{"compound": "Mo₆AuTe₆", "space_group": "C2/m", "method": "r²SCAN+rVV10", "Fermi-level density of states g(E_F) in the presence of SOC [per eV per atom]": 0.33}
{"compound": "Al₃Pt₂Ca", "space_group": "C2/m", "method": "r²SCAN", "Fermi-level density of states g(E_F) in the presence of SOC [per eV per atom]": 0.40, "cohesive energy E_c including the spin-orbit interaction [eV per atom]": 4.82}
{"compound": "Sn₃Ir₂RhLa₃", "space_group": "P6̄2m", "method": "r²SCAN", "Fermi-level density of states g(E_F) in the presence of SOC [per eV per atom]": 0.68}
{"compound": "RhNiLaSbP", "space_group": "P4/nmm", "method": "r²SCAN", "Fermi-level density of states g(E_F) in the presence of SOC [per eV per atom]": 0.44}